Computed values

Mg-Si co-doped wurtzite AlN with 16.7% Mg and 16.7% Si on the cation sites, (0001) film at -3% biaxial strain, one quasi-random Al32Mg8Si8N48 cell by r2SCAN+rVV10 -> average Bader charge per Si atom 3.17 e